DFT results

When petedunnite (ZnCaSi$_{2}$O$_{6}$) [C2/c, #15] is calculated with r²SCAN, the density is 3.85 g/cm³, the energy above competing phases is 9 meV/atom and the cohesive energy is 5.85 eV/atom.